Computed values

Calculations on monoclinic Rh₅PtTe₁₂ (C2/m) with r2SCAN+rVV10 yield an average Pt Bader charge of -0.48 e, an average Rh Bader charge of -0.21 e and an average Te Bader charge of 0.13 e.